DFT results

[EAM (force field)] Au₃Co₃Fe in #8, -1.5% uniaxial strain along [100]: elastic strain energy = 0.315 meV atom⁻¹, applied uniaxial stress (σ > 0 for tension) = -0.450 GPa
[DFT (PBEsol)] SnHgAgCuTe₄ in #82, +1.5% biaxial strain in the (001) plane: elastic strain energy = 2.796 meV atom⁻¹, mean biaxial stress (tension positive) = 1.102 GPa
[rSCAN] TiHfGe₂O₈ in #82, -0.8% biaxial strain in the (001) plane: elastic strain energy = 2.313 meV atom⁻¹, mean biaxial stress (tension positive) = -4.394 GPa
[GFN1-xTB (tight binding)] GaAlPAs in Pmm2, +1.5% biaxial strain in the (100) plane: elastic strain energy = 3.956 meV atom⁻¹, mean biaxial stress (tension positive) = 1.860 GPa
[GAM] InCs₂F₅ in #123, -0.75% biaxial strain in the (001) plane: elastic strain energy = 0.453 meV atom⁻¹, mean biaxial stress (tension positive) = -0.237 GPa
[DFT (PBEsol)] Sc₅Ge₃ in #193, +3% biaxial strain in the (0001) plane, other dimensions held: elastic strain energy = 26.74 meV atom⁻¹, mean biaxial stress (tension positive) = 6.764 GPa
[DFT (PBEsol)] RaSb₂O₆ in #162, +1.5% biaxial strain in the (0001) plane: elastic strain energy = 5.250 meV atom⁻¹, mean biaxial stress (tension positive) = 3.560 GPa
[DFT (PBEsol)] K₂TeBrCl₅ in #107, -1.2% uniaxial strain along [100]: elastic strain energy = 0.479 meV atom⁻¹, applied uniaxial stress (σ > 0 for tension) = -0.247 GPa
[r2SCAN+D3(BJ)] C₇H₃ClN₂O₂ in #2, +0.8% uniaxial strain along [010]: elastic strain energy = 0.001 meV atom⁻¹, applied uniaxial stress (σ > 0 for tension) = 0.012 GPa
[MACE-MPA-0 (machine-learned potential)] SnAlRu₃Y in #194, +3.6% biaxial strain in the (0001) plane: elastic strain energy = 20.62 meV atom⁻¹, mean biaxial stress (tension positive) = 4.686 GPa
[PET-OMat-S (machine-learned potential)] Ni₃Cr in #47, +1.5% biaxial strain in the (001) plane, other dimensions held: elastic strain energy = 7.366 meV atom⁻¹, mean biaxial stress (tension positive) = 7.031 GPa
[BEEF-vdW] Chevrel-phase Mo₃S₄, -2.25% uniaxial strain along [1-100], other dimensions held: elastic strain energy = 3.871 meV atom⁻¹, applied uniaxial stress (σ > 0 for tension) = -2.538 GPa